Computed values

| formula | space group | method | average volume per atom [Å^3/atom] |
|---|---|---|---|
| In<sub>3</sub>ZnPTe<sub>4</sub> | P1, triclinic | PET-MAD-S 1.6 (machine-learned potential) | 32.0 |